Calculated properties

Q: What does transition-state theory on optB88-vdW//r²SCAN+rVV10 give for the reaction O-H* + MoF6 → O-MoF5* + HF on aminated monoclinic HfO2(001), with 3.8 bridging NH2 and 3.8 bridging OH per nm² (1.06 nm² cell, gas at 10 Pa) (remark: r2SCAN+rVV10 missed its lab check on sticking probabilities; a lower path may exist; the slab has a lower form)?
A: The log10 of the backward rate constant (s⁻¹) at 250 °C is 9.8 and the log10 of the reactive sticking coefficient at 250 °C is -1.5.